Calculated properties

[PET-OMat-S (machine-learned potential)] cubic Cd3ZnS4 in P-43m, (001) plane strained biaxially by +1% (remark: without LO-TO splitting): highest optical phonon frequency at Γ = 279 cm^-1